First-principles data

Calculations on C14H9I (Pnma) (at 1.5 GPa) with LDA (remark: doubtful) yield a hole conductivity effective mass (directional harmonic mean) of 2.384 m0.
With rSCAN, we obtain for Al<sub>2</sub>Ca<sub>2</sub>S<sub>5</sub> (P-3m1) (with the lattice vectors of Ca<sub>2</sub>Al<sub>2</sub>Se<sub>5</sub>) a hole conductivity effective mass (directional harmonic mean) of 0.875 m0.
Calculations on AgYSTe (R-3m) with r2SCAN+rVV10 yield a hole conductivity effective mass (directional harmonic mean) of 0.742 m0.
With r²SCAN, we obtain for LiYBaS<sub>3</sub> (P2<sub>1</sub>/m) a hole conductivity effective mass (directional harmonic mean) of 1.072 m0.